First-principles data

[LC-ωPBE-D3(BJ)/SMD//B3LYP-D4] reaction of H2O2 with Sn(OH)3–OSn(OH)3 (model compound for SnO2) in water that cleaves the Sn–O linkage but not the reagent's O–O bond, pathway with the entering group first bound to the metal, at 1 M etchant with 3 more explicit waters (remark: this method missed its lab check; the metal has fewer neighbors than in many solids, so may react far more easily than its film; the metal may hold too few waters; ωB97M-V's barriers on metals are below measured ones; forms with a further bridge, which can be much lower, were left out): effective activation Gibbs energy at 25 °C (maximum rise above the lowest preceding minimum, reactants included) = 41.9 kJ/mol, log₁₀(k_TST/s⁻¹) per bond (25 °C, [etchant] = 1 M) = 5.5
[transition-state theory on rev-vdW-DF2//r²SCAN+rVV10] amorphous SiO2 with 1.4 free OH per nm², etch step (*O)3Si(OH) + HF(g) → (*O)2SiF(OH) + *OH (HF breaking the Si-O back bond, with a neighbouring group of the surface as the proton's relay), at the Si that starts bonded to O at 1.62, O at 1.64, O at 1.64 and O at 1.66 Å, whose 1.64 Å bond breaks, 1.45 nm² cell (remark: r2SCAN+rVV10 missed its lab check on barriers; one patch of a glass that a learned potential made; one site of one small amorphous model; other bonds change too; the surface is metastable, as it has a lower form): log10 of the elementary-step rate constant in s⁻¹ from the adsorbed state at T = 25 °C = -14.5, log10 of the elementary-step rate constant in s⁻¹ from the adsorbed state at T = 250 °C = -2.9, log10 of the elementary-step rate constant in s⁻¹ from the adsorbed state at T = 600 °C = 3.2
[rev-vdW-DF2] adsorbate-free wurtzite-structure ZnO(10-10), ordered monolayer of the amine C8H19N (R-NH2 → RNH2*, R = octyl), molecules packed at 3.98 per nm², 2 to a cell (remark: this kind of calculation missed its lab check; such tilts were far too large): mean polar angle of the tail axes w.r.t. the surface normal = 47.5 °
[r²SCAN-D4/SMD//B3LYP-D4] the aqueous cleavage of the Si-O bond of Si(OH)3-OTi(OH)3 (a cluster model of a silicate of Ti) by HF with H3O⁺, 3 further explicit waters, etchant at 1 mol/L, its parts already together, associative path (remark: this method missed its lab check; the change with temperature is unreliable; the metal has fewer neighbors than in many solids, so may react far more easily than its film; the metal may hold too few waters; forms with a further bridge, which can be much lower, were left out): decadic logarithm of the Eyring–Polanyi rate per bond in s⁻¹ at 80 °C with the pre-formed etchant complex at 1 mol dm⁻³ = 7.8
[r2SCAN] amorphous Ga-Zn oxide (Ga:Zn = 1:5), Zn atom (bonded to 4 O; 3.84 Å from the defect) at interstitial H (charge +1; as a hydroxyl; nearest metals Zn at 2.3 Å, Zn at 2.4 Å, Zn at 2.4 Å, Ga at 2.6 Å and Zn at 3.1 Å) (remark: not checked against measurements; a learned potential made the glass; includes a lasting rearrangement of the glass; without the cell's charged background, about 0.2 eV higher per unit of positive charge; with the core hole its sign may differ): ΔEB(Zn 1s, initial state) with respect to the pristine-film Zn average = -0.36 eV, initial-state contribution to the Zn 1s binding energy shift, referenced to the same atom with no defect present = 0.15 eV
[r2SCAN] amorphous indium gallium zinc oxide with an atomic ratio of In:Ga:Zn = 1:2:1, Zn atom (bonded to 4 O; 3.68 Å from the defect) at an O vacancy (charge 0; the missing O was bonded to 2 Ga and 1 Zn; nearest metals Zn at 1.6 Å, Ga at 1.7 Å, Ga at 2.3 Å, Ga at 2.8 Å and Zn at 3.7 Å) (remark: not checked against measurements; a learned potential made the glass; with the core hole its sign may differ): ΔEB(Zn 1s, initial state) with respect to the pristine-film Zn average = -0.31 eV, initial-state contribution to the Zn 1s binding energy shift, referenced to the same atom with no defect present = -0.13 eV
[HSE06] monoclinic ZrO2 in P21/c, vanadium (V, which isn't a vacancy) on Zr's site, charge -1, spin 1, about C1 symmetry, nucleus: O with 1 V at 2.13 Å and 3 Zr at 2.13 to 2.24 Å, 2.13 Å from the atom with the most spin: ¹⁷O principal hyperfine coupling constant (smallest in magnitude) = -0.62 MHz, intermediate-magnitude principal value of the ¹⁷O hyperfine tensor = 1.93 MHz, ¹⁷O A-tensor eigenvalue of largest magnitude = 4.43 MHz, core contribution to the ¹⁷O Fermi contact term = -0.17 MHz
[transition-state theory with Eckart tunneling on ωB97M-V//ωB97X-D3(BJ)] abstraction reaction CH3 + Al(N(CH3)2)3 → Al(CH3NCH2)(N(CH3)2)2 + CH4 (gas phase): log10 k_HPL at 100 °C (k in cm³/molecule/s) = -17.1, log10 k_HPL at 200 °C (k in cm³/molecule/s) = -16.2, log10 k_HPL at 300 °C (k in cm³/molecule/s) = -15.6, log10 k_HPL at 400 °C (k in cm³/molecule/s) = -15.2